First-principles data

4H-SiC, vanadium dopant on a Si site, 4H, Si(k) site, q = +1 by PBEsol (remark: from a small supercell, whose images affect the defect strongly) → V-C bond length (3 nearest C atoms) 1.92 Å, V–C stretching force constant for the 3 nearest C neighbors 12.8 eV/Å², 4th shortest V–C interatomic distance 1.93 Å, spring constant along the line from vanadium to the 4th closest carbon atom 11.9 eV/Å²